{"compound": "MgZnIn2", "space_group": "R-3m, no. 166", "method": "PBEsol", "remark": "without LO-TO splitting", "maximum zone-center phonon frequency (no LO-TO splitting) [cm^-1]": 234}
{"compound": "CrCo2Ni9", "space_group": "P4/mmm, no. 123", "method": "PBEsol", "Voigt–Reuss–Hill shear modulus [GPa]": 110.8, "modulus of elasticity (Hill average) [GPa]": 286.2, "elastic modulus C11 [GPa]": 321.6, "elastic modulus C12 [GPa]": 186.9, "elastic modulus C13 [GPa]": 182.5, "elastic modulus C33 [GPa]": 318.9}
{"compound": "Ti2BiAs", "space_group": "R-3m", "method": "PBEsol", "θ_D from elastic constants [K]": 306.6}
{"compound": "CoPtAl2", "space_group": "P21, no. 4", "system": "uniaxial [100] strain of -0.75%", "method": "PBEsol+DMFT", "largest screened d-shell local moment in the paramagnetic phase [Bohr magnetons]": 0.415, "maximum short-time (τ = 0) d-shell moment [Bohr magnetons]": 1.383, "quasiparticle mass renormalization": 1.565}